Calculated properties

| Compound | Case | Method | Remark | Transition level above valence band (0/-2) [eV] | Transition level below conduction band (0/-2) [eV] |
|---|---|---|---|---|---|
| amorphous Ta2O5 | Fe on Ta's site, mean over sites | HSE06 | this method failed its lab check; a learned potential made the glass | 1.45 | 3.44 |